clean Pt(111) vs. amorphous SiO2 with 4.1 OH/nm², initial uptake of HfCl4 after the inhibitor aniline (100 Pa; a layer with a one-molecule gap in each cell wherever it stays), precursor pressure at the surface 10 Pa by transition-state theory on optB88-vdW//r2SCAN+rVV10 (no better than guessing on published processes) (remark: r2SCAN+rVV10 missed its lab check on sticking probabilities; first steps on ideal surfaces, not a film's selectivity; one patch of a glass that a learned potential made; the limits are for a further step that takes 1 s or no time; the slab has a lower form; this approach missed its lab check on selectivity) -> lower limit of log10 of the uptake rate on Pt(111) over that on SiO2 (250 °C) -3.1, lower limit of log10 of the uptake rate on Pt(111) over that on SiO2 (350 °C) -5.1, upper limit of log10 of the uptake rate on Pt(111) over that on SiO2 (250 °C) 0.0, upper limit of log10 of the uptake rate on Pt(111) over that on SiO2 (350 °C) 0.1